orthorhombic Ir-In compound IrIn₂ (No. 70), -1.5% biaxial strain in the (001) plane; r2SCAN+SOC; D(E) averaged from about 0.4 eV below to about 0.4 eV above E_F: 0.516 states/eV per atom
alpha-neptunium; PBEsol+SOC; D(E) averaged from about 0.2 eV below to about 0.2 eV above E_F: 2.245 states/eV per atom